r2SCAN run on monoclinic HfO2 (P21/c), La on Hf's site next to interstitial H, charge 0, C1 symmetry, atom: the defect's H, with 1 O, 1 Hf and 1 La as neighbours finished: H...O separation to the closest acceptor toward which the O-H bond is directed = 1.89 Å, oxygen–oxygen distance from the donor to the closest acceptor that its O–H bond points towards = 2.57 Å, O–H···O bond angle for the closest acceptor that O–H points towards = 124 degrees